Computed values

## AlN [F-43m], (110) surface, 13.8 Å film
LDA results
nearest-neighbor distance averaged over all atoms: 1.847 Å
distance between the top and bottom atomic planes of the slab: 12.24 Å
minimum nearest-neighbour distance: 1.772 Å

## Nb₄C₂PS (112̄0) [P6̄m2], 8.3 Å thick film
PBE results
nearest-neighbor distance averaged over all atoms: 2.245 Å
distance between the top and bottom atomic planes of the slab: 7.277 Å
minimum nearest-neighbour distance: 2.114 Å